First-principles data

With DFT-PBEsol, we obtain for SiN2 (space group Pa-3) (+1% uniaxial strain along [111]) an average volume per atom of 7 A^3/atom.
Calculations on MgCd2O3 (space group P-3m1) (-0.75% biaxial strain in the (0001) plane) with DFT-PBEsol yield a min. optical phonon freq. at Γ (imag. as negative) of 95.07 cm^-1, an average lattice thermal conductivity at 300 K of 5.953 W/m·K, a κL perpendicular to c at 300 K of 6.205 W/m·K, a lattice contribution to the c-axis thermal conductivity at 300 K of 5.448 W/m·K and an isotropic average of the lattice thermal conductivity tensor at 300 K in the absence of isotopic disorder of 6.051 W/m·K.
With DFT-PBEsol, we obtain for Cd3ZnSe3Te (space group Pm, no. 6) ((010) in-plane biaxial strain of -2.4%) (remark: without LO-TO splitting) a highest-frequency Γ mode without LO–TO splitting of 224 cm^-1.
With DFT (r2SCAN), we obtain for Hf2NiAu (space group P4mm, no. 99) a density ρ of 14.44 g/cc, a nearest-neighbor distance averaged over all atoms of 2.751 angstrom, a length of lattice vector a of 3.340 angstrom, a c-axis length of 6.315 angstrom and an average distance from the Hf site to its 14 nearest neighbors of 3.070 angstrom.
With PET-OMat-S (machine-learned potential), we obtain for LaFeGe (space group I41md) (remark: not the ground state) a K0 of 50 GPa.
With r2SCAN+D3(BJ), we obtain for K3Na3H4F2 (space group Cm, no. 8) (remark: doubtful: it includes the strain energy of another functional's geometry) a ΔE_mix vs. P-3m1 K3H2F and P-3m1 Na3H2F of 54.10 meV per atom.
With hybrid DFT (HSE06), we obtain for Pd2In3 (space group P-3m1) (-1.6% biaxial strain in the (0001) plane) a computed electronic band gap of 0.0 eV.
With DFT (LDA), we obtain for La2BiO2 (space group I4/mmm, no. 139) (strained +2.25% in shear between [001] and [100]) an electronic density of states near the Fermi level (within about 0.2 eV) of 0.156 states/eV per atom, an E_strained − E_unstrained of 0.991 meV per atom and a shear component of the stress tensor of 0.628 GPa.
Calculations on NbW (space group Fd-3m, no. 227) (uniaxially strained by -3% along [001], zero transverse strain) with rSCAN yield an electronic density of states near the Fermi level (within about 0.2 eV) of 0.594 states/eV per atom, a mean Fermi speed of 7.826 10⁵ m/s, an E_strained − E_unstrained of 21.08 meV per atom and a σ (uniaxial, tension positive) of -13.41 GPa.
With PET-OMat-S (machine-learned potential), we obtain for stannite Cu2HgSnS4 (uniaxially strained by +2% along [110], zero transverse strain) an E_strained − E_unstrained of 2.716 meV per atom and a σ (uniaxial, tension positive) of 1.969 GPa.
Calculations on Mg2HgZnSe4 (space group I-42m, no. 121) with DFT (LDA) yield an average volume per atom of 25 A^3/atom.
With PBEsol+U, we obtain for CdMgZnTe3 (space group Cc, no. 9) a hole conductivity effective mass (directional harmonic mean) of 0.247 m_0.